normal Al-O bond in the near-interface region of Al2O3 on Si(001), 1.8 Å into the amorphous Al2O3 from interface 1, the upper (001) face of Si against Al2O3, total charge 0, reaction: Al-O + H2O → Al-OH + H-O by HISS (remark: one path at one site in one model; an end point may not be fully relaxed; not checked against measurements) => ΔE_FS vs. neutral site + H2O(g) -0.44 eV